Simulation summary

Within WC, BeZrIrAl [F4̄3m, no. 216] is found to have a Voigt-Reuss-Hill Poisson ratio ν_VRH of 0.356, a longitudinal sound speed in the polycrystalline material of 5.253 km/s, an aggregate shear-wave velocity VS of 2.482 km/s and a θD^el of 339.0 K.
Within DFT (PBEsol), TiNi₂ [Fd3̄m, no. 227] is found to have a Voigt-Reuss-Hill Poisson ratio ν_VRH of 0.293, a longitudinal sound speed in the polycrystalline material of 6.617 km/s, an aggregate shear-wave velocity VS of 3.580 km/s and a θD^el of 518.5 K.